- Au₅Cu₄Mn (No. 123): r2SCAN computed bandgap 0.00 eV
- MoSeS₃Cl (No. 2): HSE06 computed bandgap 2.18 eV